First-principles data

compound	symmetry	system	functional	remark	formation enthalpy [eV]
cubic Sc2IrAg	Fm-3m	neutral Ag vacancy (VAg), 32-atom supercell, referenced to the pure elements	MACE-MPA-0 (machine-learned potential)	-	0.5
hexagonal Ni5Ge3	P63/mcm	neutral Ni interstitial (Ni_i), Ni-rich limit, 32-atom supercell	DFT-r2SCAN	-	0.0
Rb4KF5	Immm	neutral F vacancy (site 2 of 3), 30-atom cell, from the pure elements	DFT-HSE06	doubtful: it includes the strain energy of another functional's geometry	6.3
monoclinic Ti3MoSi4	Pm	neutral Ti-on-Mo antisite (TiMo), 32-atom supercell, referenced to the pure elements	MACE-MPA-0 (machine-learned potential)	-	-0.9